DFT-r2SCAN predicts that Ni at the Σ7 (21-30)[0001] symmetric tilt grain boundary in hcp Ru (one solute atom per 0.61 nm²) (remark: this method missed its lab check) has an E_seg,min (from a bulk Ru substitutional site, negative if bound) of -0.55 eV.